Calculated properties

Task: estimate the LDA result for Al4NP2Sb (P3m1).
Answer: near-Fermi-level density of states (DOS, window half-width ≈ 0.2 eV) 0.116 states/eV per atom

Task: estimate the r2SCAN+rVV10 result for rhombohedral Mg3Cu2In2 (R-3m).
Answer: near-Fermi-level density of states (DOS, window half-width ≈ 0.2 eV) 0.265 states/eV per atom

Q: What does r2SCAN give for Mg4Sn3 (Immm) (at 1 GPa)?
A: The near-Fermi-level density of states (DOS, window half-width ≈ 0.2 eV) is 0.366 states/eV per atom.

Q: What does PBEsol give for Zr4Ir2Co (R-3m)?
A: The near-Fermi-level density of states (DOS, window half-width ≈ 0.2 eV) is 0.718 states/eV per atom, the DOS spin polarization near E_F is 20.51 % and the maximum local spin moment is 0.906 Bohr magnetons.